Formula, Case, Functional, Remark, "Fermi contact coupling of 57Fe at the atom carrying the most spin, charge state 0 [MHz]"
iron substituting for gallium together with added hydrogen near the amorphous SiO2/amorphous InGaZnO4 interface, "within non-crystalline InGaZnO4, 2.6 Å from interface no. 1", HSE, one site in one model; this method missed its lab check, -18.0